Simulation summary

compound, space group, system, method, remark, result
americium oxybromide, -, "Y_Am defect in a sheet, x_Y = 12.5%", PBEsol, doubtful, work function 5.26 eV
ZrMnO3, R3c, "He_i (q = 0) defect, 40-atom supercell, elemental reference states", PBEsol, -, formation energy 1.05 eV